DFT results

Crystal & Case & Functional & Remark & Stable charge with the Fermi level at the VBM of amorphous Si3N4 [e] & Stable charge with the Fermi level at the CBM of amorphous Si3N4 [e] \\
\hline
interstitial N near the interface of SiO2 on Si3N4 & 1.2 Å into the amorphous SiO2 from interface 1, bonded to 1 N at charge +3, bonded to 3 Si at charge -3 & r²SCAN & one site in one model; shallow levels aren't counted; includes a wider rearrangement of the stack; the defect moves or rebonds away from this site; its depth differs with its charge & 1 & -3 \\